VCoSi (space group F-43m); DFT-LDA; incompressibility 221 GPa
ε-FeSi (space group P213), B substituting for Si, 1 in 16; PET-OMat-S (machine-learned potential); substitution energy E_sub 1.49 eV